{"formula": "(100)-oriented cubic Laves phase Mn2U surface", "case": "top layer a half layer of U, then 2 Mn", "xc": "r²SCAN", "mean tensile surface stress (τ11 + τ22)/2 [N/m]": -0.1}
{"formula": "(010)-oriented Ag2FeGeSe4 surface", "sg": "Pmn21", "case": "top layer Ag2Se2, then FeGeSe", "xc": "r²SCAN", "mean tensile surface stress (τ11 + τ22)/2 [N/m]": 0.3}
{"formula": "(110)-oriented cubic antiperovskite Cu3NPd surface", "case": "top layer a half layer of Cu, then PdCuN", "xc": "r²SCAN", "mean tensile surface stress (τ11 + τ22)/2 [N/m]": 1.5}
{"formula": "(101)-oriented Br2Ga surface", "sg": "Pnna", "case": "top layer Ga, then Br", "xc": "r2SCAN+rVV10", "mean tensile surface stress (τ11 + τ22)/2 [N/m]": 0.0}
{"formula": "(0001)-oriented AlCa2Pd3 surface", "sg": "R-3m", "case": "top layer a half layer of Al, then Ca", "xc": "r²SCAN", "mean tensile surface stress (τ11 + τ22)/2 [N/m]": 1.9}
{"formula": "(001)-oriented Al2Cr surface", "sg": "Pnma", "case": "top layer Al, then Cr", "xc": "r²SCAN", "mean tensile surface stress (τ11 + τ22)/2 [N/m]": 0.8}
{"formula": "(100)-oriented AuInTi surface", "sg": "F-43m", "case": "top layer a half layer of Au, then TiIn", "xc": "r²SCAN", "mean tensile surface stress (τ11 + τ22)/2 [N/m]": 1.5}
{"formula": "(211)-oriented CuOPdSe surface", "sg": "P4/nmm", "case": "top layer a half layer of Cu, then PdO", "xc": "r²SCAN", "mean tensile surface stress (τ11 + τ22)/2 [N/m]": 1.0}